Formula & Symmetry & System & Method & Density of states within about 0.4 eV of the Fermi level [states/eV per atom] \\
\hline
RuNiSi4 & P4/mmm & point defect Ag_{Ru}, 1-in-4 replacement & PBE & 0.279 \\